Simulation summary

GFN1-xTB (tight binding) run on SnGe6Si (Cm, #8), Sb on the Ge site (SbGe) (site 4 of 12), 1 in 36 finished: electronic density of states near the Fermi level (within about 0.4 eV) = 0.157 states/eV per atom
PET-OMat-S (machine-learned potential) run on Hf2Zr2WC5 (R3m, #160), Nb on the Hf site (NbHf) (site 2 of 2), 1 in 6 (remark: doubtful: the cells may differ in a second way, such as a distortion that only some of them made, so their differences needn't come from the stated change) finished: substitution energy E_sub = 0.78 eV
PET-MAD-S 1.6 (machine-learned potential) run on Ti3Sn6S6P2Se10 (P1), close pair (remark: doubtful: it includes the strain energy of another functional's geometry) finished: pair association energy (negative favors association) = 0.183 eV
PET-OMat-S (machine-learned potential) run on Ag2AlTe3 (Cc) finished: min. optical phonon freq. at Γ (imag. as negative) = 25.84 cm^-1